Fe2Rh5Ge(041) slab in Pbam; r²SCAN; workfunction: 4.8 eV